- Ta2HgO6 (Pbcn): r²SCAN volumetric mass density 9.36 g/cm^3, energy relative to competing phases 36 meV per atom, cohesive energy (E_coh) 6.20 eV per atom
- Ti5ZrHf3 (P-62m): r²SCAN volumetric mass density 8.12 g/cm^3, energy relative to competing phases 20 meV per atom, cohesive energy (E_coh) 5.36 eV per atom, N(EF) 0.62 per eV per atom
- AlNi2Si (Fm-3m): r²SCAN volumetric mass density 6.42 g/cm^3, energy relative to competing phases 46 meV per atom, cohesive energy (E_coh) 4.93 eV per atom, N(EF) 0.28 per eV per atom
- Au3CuY3CaSi4 (Cmcm): r²SCAN volumetric mass density 7.28 g/cm^3, energy relative to competing phases 78 meV per atom, cohesive energy (E_coh) 4.70 eV per atom, N(EF) 0.49 per eV per atom
- Ni3O5B (Pbam): r2SCAN+U volumetric mass density 5.41 g/cm^3, energy relative to competing phases -28 meV per atom, N(EF) 0.13 per eV per atom
- Ga5Ir2Sc5 (Immm): r²SCAN volumetric mass density 7.35 g/cm^3, energy relative to competing phases 36 meV per atom, cohesive energy (E_coh) 4.86 eV per atom, N(EF) 0.61 per eV per atom
- InPd5Y (Cmmm): r²SCAN volumetric mass density 10.32 g/cm^3, energy relative to competing phases 27 meV per atom, cohesive energy (E_coh) 4.58 eV per atom, N(EF) 0.38 per eV per atom
- PtNi2Si6 (C2/c): r²SCAN volumetric mass density 6.32 g/cm^3, energy relative to competing phases 27 meV per atom, cohesive energy (E_coh) 5.14 eV per atom, N(EF) 0.27 per eV per atom
- perovskite GaYO3 (Pnma): r²SCAN volumetric mass density 6.25 g/cm^3, energy relative to competing phases 31 meV per atom, cohesive energy (E_coh) 6.10 eV per atom
- La3NbO7 (Cmcm): r²SCAN volumetric mass density 6.27 g/cm^3, energy relative to competing phases -33 meV per atom, cohesive energy (E_coh) 7.04 eV per atom
- TaIn6Bi6AcBa14O42 (R-3): r2SCANh volumetric mass density 7.69 g/cm^3
- Cu31TlO48 (R3): r2SCAN+U volumetric mass density 6.39 g/cm^3, energy relative to competing phases 178 meV per atom
- TiNi8Y7OF39 (P2): r2SCAN+U volumetric mass density 4.02 g/cm^3, energy relative to competing phases 80 meV per atom
- Al4Co3Re (R-3m): r²SCAN volumetric mass density 8.07 g/cm^3, energy relative to competing phases 138 meV per atom, cohesive energy (E_coh) 4.87 eV per atom, N(EF) 0.43 per eV per atom
- Mn3GaN (Cmcm): r²SCAN volumetric mass density 6.72 g/cm^3, cohesive energy (E_coh) 3.87 eV per atom, N(EF) 0.293 per eV per atom
- K17Na12 (I-43m): r²SCAN volumetric mass density 0.92 g/cm^3, energy relative to competing phases 15 meV per atom, cohesive energy (E_coh) 0.93 eV per atom, N(EF) 0.61 per eV per atom
- Pd9Zr3K2P7 (P-6): r²SCAN volumetric mass density 7.26 g/cm^3, energy relative to competing phases 12 meV per atom, cohesive energy (E_coh) 4.61 eV per atom, N(EF) 0.43 per eV per atom
- La8O8NS2F (P2/m): r²SCAN volumetric mass density 6.05 g/cm^3, energy relative to competing phases 21 meV per atom, cohesive energy (E_coh) 6.69 eV per atom
- IrRhRuMgGeSi (Pnma): r²SCAN volumetric mass density 10.05 g/cm^3, energy relative to competing phases 79 meV per atom, cohesive energy (E_coh) 5.37 eV per atom, N(EF) 0.40 per eV per atom
- Ga8SbAs7 (Pmm2): r²SCAN volumetric mass density 5.32 g/cm^3, energy relative to competing phases 12 meV per atom, cohesive energy (E_coh) 3.24 eV per atom
- Zn3BePoTe3 (R3m): r2SCAN+rVV10 volumetric mass density 6.04 g/cm^3, energy relative to competing phases 30 meV per atom, cohesive energy (E_coh) 2.78 eV per atom
- LiAgCuMg4In2AlS10 (P21): r²SCAN volumetric mass density 3.20 g/cm^3, energy relative to competing phases 18 meV per atom, cohesive energy (E_coh) 3.84 eV per atom
- β-Ag2Te (P21/c): r2SCAN+rVV10 volumetric mass density 8.07 g/cm^3, energy relative to competing phases -30 meV per atom, cohesive energy (E_coh) 3.03 eV per atom; vs lab value: density = 8.4 g/cm³ (hessite, monoclinic, specific gravity of mineral), cohesive energy = 2.82 eV per atom (heats of formation)
- CaY4Mg3Al4Hf4O24 (I-4): r²SCAN volumetric mass density 5.75 g/cm^3, energy relative to competing phases 39 meV per atom, cohesive energy (E_coh) 6.84 eV per atom
- InSn2(PO4)2F5 (P21/c): r²SCAN volumetric mass density 4.03 g/cm^3, energy relative to competing phases 17 meV per atom, cohesive energy (E_coh) 4.77 eV per atom
- Bi2Ca5SrBaSiO6 (Cmcm): r²SCAN volumetric mass density 4.75 g/cm^3, energy relative to competing phases 25 meV per atom, cohesive energy (E_coh) 5.14 eV per atom
- TiCu5La2Ba4O14 (P4/mmm): r²SCAN volumetric mass density 6.41 g/cm^3, energy relative to competing phases 21 meV per atom, cohesive energy (E_coh) 5.41 eV per atom, N(EF) 0.32 per eV per atom
- Ag2SrGeSe4 (I222): r2SCAN+rVV10 volumetric mass density 5.72 g/cm^3, energy relative to competing phases -7 meV per atom, cohesive energy (E_coh) 3.68 eV per atom
- Zn9InC10N20 (P1): SCAN volumetric mass density 3.45 g/cm^3
- silver(I) molybdate (Ag2MoO4) (Pnnm): r2SCAN+rVV10 volumetric mass density 6.86 g/cm^3, energy relative to competing phases 8 meV per atom, cohesive energy (E_coh) 4.71 eV per atom; vs lab value: Ag2MoO4 (Fd-3m): density = 6.18 g/cm³
- Sc3AsS3 (Pm-3m): r²SCAN volumetric mass density 3.50 g/cm^3, energy relative to competing phases 143 meV per atom, cohesive energy (E_coh) 5.28 eV per atom
- ZnCu4Zr (F-43m): r²SCAN volumetric mass density 8.39 g/cm^3, cohesive energy (E_coh) 3.97 eV per atom, N(EF) 0.179 per eV per atom